a mean-field microkinetic model on rev-vdW-DF2 (worse than guessing on published processes) predicts that the Mo(N(CH3)2)4/purge/HCOOH/purge sequence for thermal ALD of Mo on Mo(110) (doses: 10 Pa for 2 s then 100 Pa for 10 s, with 5 s purges) (remark: this model missed its lab check; the model has no sink for the precursor's carbon, so any that stays limits growth; saturation is unsure, as dense layers rebuild the surface; no growth of Mo, with solid MoO2 favoured; that may be false, as this functional puts deposition too far uphill; not yet steady) has a net number of Mo atoms deposited per unit area per cycle at 200 °C of 0.00 atoms/nm².

transition-state theory on rev-vdW-DF2//r2SCAN+rVV10 gives the reaction Mo(MeCp)(CO)2(NO) → O* + C8H7MoNO2* (Mo(MeCp)(CO)2(NO) = dicarbonyl(methylcyclopentadienyl)(nitrosyl)molybdenum) at a full inhibitor layer of acetylacetone (enol) (bound by Hacac → C5H7O2* + ½ H2; 2.7 per nm²) on clean (110) surface of tungsten (10 Pa gas pressure, 1.48 nm² cell) (remark: not checked against measurements; a spectator ligand has slipped on or left its metal; from a constrained structure, not a true saddle; the top may be a constrained point on the way into the layer; with estimated vibrations) a log10 of the net rate per site in s⁻¹ at 150 °C, for this reaction in the absence of competing ones of -10.4, a log10 of the net rate per site in s⁻¹ at 250 °C, for this reaction in the absence of competing ones of -9.4 and a log10 of the net rate per site in s⁻¹ at 350 °C, for this reaction in the absence of competing ones of -9.1.

transition-state theory on RPBE with r2SCAN+rVV10's prefactor predicts that Cu/Ru(0001) (single adatom, 1.5% biaxial tensile strain) (remark: not checked against measurements; only a scale, as the barrier is under 3 kT) has a jump rate per path along the easiest diffusion direction at 250 °C of 2e+11 s⁻¹ and a jump rate per path along the easiest diffusion direction at 400 °C of 3.4e+11 s⁻¹.

PBEsol predicts that Er_Si in elemental silicon (Si) (defect charge -1, Er relaxes away from the ideal site) (remark: from a small supercell, whose images affect the defect strongly; rough, as it relaxed to another structure than r2SCAN's; that move may be an artifact of one k-point; rough, as its distortion may be an artifact of one k-point) has a closest Er···Si contact distance among Si atoms adjacent to Er or to its site before relaxation of 2.71 Å, an Er–Si bond-stretching force constant (closest Si atom among the neighbours of Er and of its original site) of 6.2 eV/Å², an interatomic distance from Er to its 2nd nearest Si among the neighbours of Er and of its original site of 2.75 Å, a longitudinal force constant between Er and the 2nd nearest of the Si atoms neighboring it or its starting site of 5.9 eV/Å², a distance r(Er–Si) to the 3rd nearest of the Si atoms adjacent to Er or to its site before relaxation of 2.85 Å and a stretching constant k(Er–Si) for the 3rd nearest Si among atoms neighboring Er or its starting site of 4.1 eV/Å².

r2SCAN-D4//ωB97X-D3(BJ) gives the gas-phase dissociation Si(OH)(OtBu) → Si(OtBu) + OH (remark: not checked against measurements) a 0 K bond dissociation energy of 5.14 eV.

PBEsol (partly with r2SCAN force constants) + T-matrix and Boltzmann transport predicts that O_As in gallium monoarsenide (GaAs) (q = -1, O relaxed off-site, no electron–phonon scattering, defect density 1e20 cm⁻³) (remark: the same calculation in r2SCAN missed its lab check on dopants that give free carriers; the defect's scattering is probably a little low; from a small supercell, whose images affect the defect strongly; rough, as an atom is too loosely held to be harmonic) has an average rate of phonon scattering by defects at 0.5 THz of 64 ns⁻¹, an average rate of phonon scattering by defects at 1 THz of 22 ns⁻¹, an average rate of phonon scattering by defects at 1.5 THz of 22 ns⁻¹, an average rate of phonon scattering by defects at 2 THz of 57 ns⁻¹, an average rate of phonon scattering by defects at 3 THz of 85 ns⁻¹ and an average rate of phonon scattering by defects at 4 THz of 100 ns⁻¹.

LAK on r2SCAN geometries predicts that a Zn atom (bonded to 4 O; 3.09 Å from the defect) at interstitial H (charge +1; as a hydroxyl; nearest metals Zn at 2.3 Å, Ga at 2.4 Å, Ga at 2.7 Å, Zn at 2.9 Å and Zn at 3.1 Å) in amorphous oxide with a metal composition of In:Ga:Zn = 1:1:2 (remark: such values missed their lab check; a learned potential made the glass; includes a lasting rearrangement of the glass) has a C_Q(⁶⁷Zn) of 20.2 MHz.

RPBE//r2SCAN+rVV10 gives O-covered Al(110) at a coverage of 13.3 O atoms/nm², starting from the clean surface (0.90 nm² surface cell) (remark: a rebuilt layer, which a real surface needn't reach; r2SCAN+rVV10 missed its lab check on level shifts) an electronic work function of 4.21 eV and a ΔΦ relative to the unmodified surface of 0.18 eV.

HSE06 predicts that migration of the hafnium interstitial in 4H-carborundum (path: the lowest for long-range travel within one plane, charge +4) (remark: not checked against measurements) has an activation energy for migration of 2.42 eV.

harmonic transition-state theory on RPBE//rev-vdW-DF2 gives the H2O* + I* -> HI* + OH* step on the Si-terminated NiSi2(111) slab (remark: a lower minimum lies just before the saddle; no saddle was found on the path) a log10 of the forward rate coefficient in s⁻¹ per surface site at 200 °C, for unit coverages of the reactants of 12.1, a log10 of the forward rate coefficient in s⁻¹ per surface site at 300 °C, for unit coverages of the reactants of 12.2 and a log10 of the forward rate coefficient in s⁻¹ per surface site at 400 °C, for unit coverages of the reactants of 12.4.

LDA gives a parallel bilayer of WS2 midway between AbA BcB and AbA CaC stacking (at +4% biaxial strain, sites lettered from the bottom, anions in capitals) (remark: not checked against measurements) a ΔE_tot w.r.t. AbA BcB stacking of 20.41 meV per unit cell and an interlayer distance between facing atomic planes of 3.016 Å.

r2SCAN+rVV10 predicts that MeSO3H adsorbed on amorphous HfO2 with 6.7 OH per nm² (associative (non-dissociative) adsorption at 0.84 nm⁻²) (remark: one small patch, and a learned potential made the glass; at best metastable, as a reacted form is lower in r2SCAN+rVV10) has a closest bonding distance of adsorbate H to surface Hf of 2.69 Å, a shortest hydrogen-to-acceptor distance, O-H···O, with the H from the adsorbate of 1.51 Å, a largest-magnitude change in O-H bond length on adsorption (signed) of 0.078 Å and a largest-magnitude change in S-O bond length on adsorption (signed) of -0.047 Å.

r²SCAN gives an O atom (bonded to 2 In and 1 Ga at 1.84 to 2.18 Å) in a-InGaZnO4 obtained at a quenching rate of 3 K ps⁻¹ (no defects, quench #7) (remark: such values missed their lab check; a learned potential made the glass) an oxygen-17 quadrupolar coupling C_Q of 4.15 MHz and an electric field gradient asymmetry parameter of 0.66.

ωB97M-V//r2SCAN+rVV10 gives the reaction AlBr2* + F* + HBr(g) → AlBr3* + HF(g) at a top Al atom (originally bonded to 4 F and 2 O) on amorphous-state AlOF (reconstructed surface, 1.39 nm² cell) (remark: not checked against measurements; a state may be metastable; one site of one small amorphous model) a reaction energy ΔE for taking up the ligand of 0.92 eV.

HSE06 gives a-In-Ga-Zn-O (In:Ga:Zn = 1:1:4) containing an O_i defect (at a site where it rests at charge 0 as a peroxide ion, with O bonded to Zn at 1.94 Å, Zn at 2.02 Å, Zn at 2.26 Å, and O bonded to In at 2.11 Å, In at 2.19 Å) (remark: a learned potential made the glass; not checked against measurements, and a related check on crystals missed; a single hole may be bound too weakly; one site in one model) a correlation energy U including structural relaxation of -1.66 eV.

r2SCAN+rVV10//rev-vdW-DF2 gives the reaction AlH3(N(CH3)3)* → AlH3* + N(CH3)3* on Al-terminated Al3Ta(110) (remark: the same calculation in rev-vdW-DF2 missed its lab check) an E_a from the adsorbed reactant of 0.70 eV and a transition-state energy referenced to the vapour-phase reactant of -1.13 eV.

rev-vdW-DF2 predicts that the reaction Ir(MeCp)(chd)* → Ir(cyclo[CH2CHCHCHCHCH])(MeCp)* + H* on Ir(111) precovered with 7.4 O per nm² (1.61 nm² cell, chd: 1,3-cyclohexadiene) (remark: this method missed its lab check on clean surfaces' barriers) has a change in apparent activation energy relative to the clean surface, both measured from the gas phase of -0.09 eV.

DD-r2SCAN predicts that the As_Ge–P_Ge center in germanium (Ge) (lowest-energy configuration for each charge state) (remark: the pair may not be bound) has a relaxation volume for q = +1, E_F at the VBM of 2.3 Å³, a relaxation volume for q = +1, E_F at the CBM of 10.0 Å³, a dΔE_f/dε for (001) in-plane biaxial strain (positive in tension), q = +1, ε_F = 0 at the VBM of -14 meV/%, a lowest slope of formation energy vs. tensile strain among defect orientations, uniaxial stress along [110], charge +1, Fermi level at the valence band maximum of -40 meV/% and an upper limit over orientations of the formation energy vs. tensile strain slope, uniaxial stress along [110], charge +1, Fermi energy at the valence band edge of 26 meV/%.

transition-state theory on rev-vdW-DF2//r2SCAN+rVV10 gives the etch step *Mg + *OH + HCl(g) → *Mg-Cl + H2O(g) (HCl turning OH into H2O) on hydroxylated MgO(111), with 13.1 bridging OH per nm² (0.91 nm² surface cell) (remark: not checked against measurements; a barrierless path may exist; a higher saddle may lie on the way; the saddle covers only a later part of the step; the saddle may be that of another motion) a log10 of the reaction rate per free site in s⁻¹ from the gas phase at 1 Torr and 250 °C of 4.7, a log10 of the reaction rate per free site in s⁻¹ from the gas phase at 1 Torr and 600 °C of 4.3, a decadic logarithm of the rate coefficient in s⁻¹ for passage over the barrier from the path's initial configuration at 25 °C of -0.5, a decadic logarithm of the rate coefficient in s⁻¹ for passage over the barrier from the path's initial configuration at 250 °C of 5.5 and a decadic logarithm of the rate coefficient in s⁻¹ for passage over the barrier from the path's initial configuration at 600 °C of 8.7.

LC-ωPBE-D3(BJ)/SMD//B3LYP-D4 gives the transformation of Si(OH)3(OGe(OH)3) into Si(OH)4 and Ge(OH)4 by reaction with H2O under aqueous conditions (1 M undissociated species in pure water, implicit solvent only) (remark: checked against only a few measurements) a free energy of reaction ΔG_r (T = 25 °C) of -3.3 kJ mol⁻¹.

r²SCAN gives Ar_Co in cubic cobalt monosilicide (CoSi) in P213 a relaxation volume V_rel calculated with a supercell of 216 lattice sites of 15.9 Å³, a distance from the point-defect atom to the closest silicon atom of 2.42 Å, a distance of the Ar defect atom from the centre of its site of 0.51 Å and a QTAIM charge of the Ar defect atom of -0.33 e.

LAK predicts that Nb3Be2 in P4/mbm (r2SCAN structure) has a resistivity–mean free path product for transport along a, constant-λ approximation of 10.8 ×10⁻¹⁶ Ω m², a ρ₀λ product along c (constant mean free path approximation) of 7.52 ×10⁻¹⁶ Ω m² and a ρ_0λ from the directionally averaged conductivity in the constant-mean-free-path approximation of 9.43 ×10⁻¹⁶ Ω m².

RPBE-D3//r2SCAN+rVV10 gives atomic H adsorbed on α-quartz SiO2(0001) with 9.7 F per nm² (coverage 0.70 per nm²) (remark: not checked against measurements) an adsorption energy, negative when adsorption is favourable of -0.03 eV and an adsorption energy relative to ½ H2 of 2.26 eV.

DD-PBE0 + transition-state theory with r2SCAN prefactors gives oxygen vacancy (V_O) in amorphous indium gallium zinc oxide with In:Ga:Zn = 1:2:1 (N = 171 atoms, sample 1) (remark: a learned potential made the glass; not checked against measurements) a defect diffusivity at 100 °C in charge state +2, as log10(D in cm²/s) of -21.9, a defect diffusivity at 200 °C in charge state +2, as log10(D in cm²/s) of -17.3, a defect diffusivity at 300 °C in charge state +2, as log10(D in cm²/s) of -14.4 and a defect diffusivity at 400 °C in charge state +2, as log10(D in cm²/s) of -12.3.